Computed values

At the MACE-MPA-0 (machine-learned potential) level, Ge substituting for As (6-fold site) in Zn4As2Se (Cmcm) (1 in 8) shows a substitution energy E_sub of 0.94 eV.
At the TM level, Mo substituting for Pt in Pt (Fm-3m) (1 in 27) (remark: doubtful: it includes the strain energy of another functional's geometry) shows a substitution energy E_sub of -1.56 eV.
At the SevenNet-0 (machine-learned potential) level, a Ca-for-Y substitution (CaY) in tetragonal yttrium disilicide (substitution level 1/10) shows a substitution energy E_sub of 0.57 eV.
According to vdW-DF-cx, a Mo-for-W substitution (MoW) in ordered Rb1.5Na0.5WO4 (No. 164) (substitution level 1/6) (remark: doubtful: it includes the strain energy of another functional's geometry) has a substitution energy E_sub of 0.57 eV.